Within ωB97M-V//ωB97X-D3(BJ), the gas-phase dissociative electron attachment e⁻ + W(NtBu)2(NMe2) → W(NtBu)(NMe2)⁻ + NtBu (remark: not checked against measurements; a ground state's spin is unsure) is found to have a thermochemical onset at 0 K of 4.57 eV.